Calculated properties

* 4H-SiC [P63mc], Cl on C's site next to P on C's site, 4H polytype, charge -1, spin 1/2, on the hexagonal site of C and the quasi-cubic site of C, about C1 symmetry: r²SCAN on HSE06 geometries (remark: probably depends on the cell's size) spin population summed over all C atoms 0.28 electrons, spin population summed over all Cl atoms 0.02 electrons, spin population summed over all P atoms 0.00 electrons, spin population summed over all Si atoms 0.70 electrons